monoclinic ZrO2 in P21/c, N on O's site, charge 0, spin 1/2, on the O site with 3 Zr at a mean 2.09 Å, about C1 symmetry, nucleus: Zr with 6 O at 2.04 to 2.27 Å and 1 N at 2.20 Å, 2.2 Å from the atom with the most spin / HSE06 (remark: this charge is never the stable one; the isotropic part lacks core polarization) / Zr-91 spin-dipolar hyperfine constant A<sub>dip</sub> (A∥ = A<sub>iso</sub> + 2A_dip) 0.56 MHz